Computed values

compound  symmetry  system  method  remark  result
iridium monosilicide (IrSi)  Pnma, No. 62  free-standing 0.95 nm diameter [100] nanowire, longitudinal transport at 300 K, one 28-atom Ir14Si14 unit per period  PBEsol + non-self-consistent spin-orbit coupling on rescaled r2SCAN geometries  not checked against measurements; very sensitive to the Fermi level  ballistic conductance 1.43 G₀; ballistic conductance per cross-sectional area 0.156 ×10¹⁵ S/m²; ratio to the bulk's ballistic conductance per area 0.808; ratio to the bulk's conductivity (at the same constant relaxation time) 0.425
CoSi  P213  free-standing 0.42 nm diameter [110] nanowire, 8 atoms per repeat, as Co4Si4, 300 K, current along the wire  RPBE on rescaled r2SCAN geometries  not checked against measurements; partly reconstructed from the ideal cut; another spin state competes  ballistic conductance (Fermi level shifted by -0.2 eV) 0.632 G₀; ballistic conductance (Fermi level shifted by -0.1 eV) 0.439 G₀; ballistic conductance (Fermi level shifted by +0.1 eV) 0.450 G₀; ballistic conductance (Fermi level shifted by +0.2 eV) 1.33 G₀
rhodium aluminide (RhAl)  Pm-3m, No. 221  free-standing 0.81 nm diameter [111] nanowire, longitudinal transport at 300 K, one 20-atom Al10Rh10 unit per period  PBEsol + non-self-consistent spin-orbit coupling on rescaled r2SCAN geometries  not checked against measurements  ballistic conductance 3.44 G₀; ballistic conductance per cross-sectional area 0.522 ×10¹⁵ S/m²; ratio to the bulk's ballistic conductance per area 1.22; ratio to the bulk's conductivity (at the same constant relaxation time) 0.659
Co  Fm-3m  free-standing 0.61 nm diameter [110] nanowire, 7 atoms per repeat, 300 K, current along the wire  RPBE on rescaled PBEsol geometries  not checked against measurements; a lower magnetic state may have been missed  ballistic conductance (Fermi level shifted by -0.2 eV) 5.98 G₀; ballistic conductance (Fermi level shifted by -0.1 eV) 6.82 G₀; ballistic conductance (Fermi level shifted by +0.1 eV) 7.03 G₀; ballistic conductance (Fermi level shifted by +0.2 eV) 7.05 G₀